Simulation summary

We ran HSE on Co4NiPtAl6 [C2/m] and found that its density of states within about 0.4 eV of the Fermi level is 0.274 states/eV per atom, its spin polarisation near the Fermi level is -3.56 % and its largest spin moment on one atom is 1.188 μB.